First-principles data

| compound | symmetry | system | method | remark | result |
|---|---|---|---|---|---|
| Ba2O6PbTi | R-3m, no. 166 | - | DFT (r2SCAN) | - | calculated band gap Eg 1.55 eV |
| Ca2Ge4Nb3 | P4_12_12, no. 92 | - | DFT (r2SCAN) | the magnetic order is undecided | largest local moment 0.24 μB; spontaneous magnetization 0.04 T; magnitude of the spin polarization at the Fermi level 5 %; energy by which FM order is favored over the best competing order 3.4 meV per magnetic atom |
| Sc3RuBr4 | Pnma | (101) surface | r2SCAN+rVV10 | - | vacuum work function 4.33 eV |
| NaNbO3 | R3c | (01-12) surface | r2SCAN+rVV10 | - | surface energy σ 1.05 J/m² |
| Dy2NiSn6(130) | Cmmm, no. 65 | no spin | DFT (r2SCAN) | - | vacuum work function 4.35 eV |
| RaBe13 | Fm-3c | - | DFT (r2SCAN) | - | modulus of elasticity in shear 84 GPa; elastic modulus 188 GPa |
| silver tetrathiotungstate | I-42m, no. 121 | - | r2SCAN+rVV10 | - | D_calc 5.23 g cm⁻³; formation energy ΔEcp relative to the most competing phases 106 meV/atom; cohesive energy per atom 4.21 eV per atom |
| MgSi2O5 | C2/c | - | DFT (r2SCAN) | - | compression modulus 102 GPa |
| AsP2Rh5 | I4/mmm, no. 139 | - | DFT (r2SCAN) | - | compression modulus 165 GPa |
| LiSi3Sr2 | Fddd, no. 70 | - | DFT (r2SCAN) | - | net magnetic moment μ 0.00 μ_B/atom |
| 2H-molybdenum(IV) sulfide | - | - | vdW-DF-cx | - | barrier height for layer gliding 2.78 meV/Å²; interlayer sliding barrier (at the harder gap if there are two) 2.78 meV/Å² |
| SrCa3Lu8O16 | Pmn21 | - | DFT (r2SCAN) | - | formation enthalpy -3.64 eV per atom |